| compound | symmetry | system | theory | remark | result |
|---|---|---|---|---|---|
| Al2Mo3W2 | R-3m | - | rMS-RPBEl | doubtful: it includes the strain energy of another functional's geometry | energy relative to the composition-weighted average of Al2W5 and Al2Mo5 in their R-3m forms -38.31 meV atom⁻¹ |
| ZrW2O8 | C2/m | - | rSCAN | - | conduction-band effective mass 0.83 mₑ |
| Pb5STe2Se2 | Imm2 | - | DFT-LDA | doubtful: it includes the strain energy of another functional's geometry | energy relative to the composition-weighted average of Pb5SSe4 and Pb5STe4 in their Immm forms 17.36 meV atom⁻¹ |
| Hg3STe2 (1 0 0) | I-4m2 | 8.9 Å thick film | GGA-PBEsol | - | electron affinity χ 4.62 eV |